Calculated properties

We ran r2SCAN on orthorhombic Mg3Lu2O6 [Cmc21, No. 36] and found that its K0 is 155 GPa.

We ran r2SCAN on kesterite-type copper zinc tin sulfide and found that its minimum swap energy ΔE_swap over pairs of unlike atoms is 0.24 eV.

We ran r2SCAN on Zr4C3 [C2/m] and found that its cell volume per atom is 14.9 Å³/atom.

We ran HSE06 on orthorhombic Ta4Cu2O11 [C2221, No. 20] and found that its computed Eg (direct) is 2.97 eV, its computed band gap including spin-orbit coupling is 2.55 eV, its mass per unit volume is 8.13 g/cm3 and its energy above the convex hull of competing phases is 23 meV per atom.

When tetragonal ordered Cd0.5Zn0.5GeAs2 [I-4, No. 82] (NSP calculation) is calculated with HSE06, the computed Eg (direct) is 0.68 eV and the mass per unit volume is 5.38 g/cm3.

We ran r²SCANh on Li7Ag2Ta15O44 [R3] and found that its magnetic moment is 0.00 μB per atom.

We ran r2SCAN on interstitial H in ScAlHf3MoN6 [C2] and found that its Eb of one added H atom is -1.72 eV, its excess volume of the cell with one added H atom over the pristine cell is 3.2 Å^3 and its M_tot(host cell + one H atom) − M_tot(host cell) is 0.00 μ_B.

When tetragonal Cu4LaCa4O8Cl2 [I4/mmm, No. 139] is calculated with r²SCAN+rVV10, the cell volume per atom is 13.4 Å³/atom.

When orthorhombic IrAsS [Pca21, No. 29] is calculated with HSE06, the computed electronic band gap is 2.24 eV.

When HfMnPb [P4/nmm] is calculated with r2SCAN, the cell volume per atom is 23.0 Å³/atom.

We ran r²SCAN+U on triclinic Cr2Ni8O11 [P-1, No. 2] and found that its rigidity modulus is 103 GPa and its modulus of elasticity in tension is 263 GPa.

We ran r²SCAN+rVV10 on Ba6SnO2 [C2/m] and found that its mass per unit volume is 4.39 g/cm3, its energy above the convex hull of competing phases is 110 meV per atom, its energy of cohesion is 3.95 eV per atom and its DOS at the Fermi level is 0.38 per eV per atom.

When SbO2F [P21/c] is calculated with r²SCAN+rVV10, the K0 is 66 GPa.

When the monoclinic IrKTe3(10-1) surface [P21/m, No. 11] is calculated with r²SCAN+rVV10, the workfunction is 4.27 eV.

When ZrW3O8 [P63mc] is calculated with HSE06, the computed Eg (direct) is 2.06 eV and the computed band gap including spin-orbit coupling is 1.99 eV.

When Sr3PtHfTiO9 [P21/c] is calculated with r2SCAN, the cell volume per atom is 12.6 Å³/atom.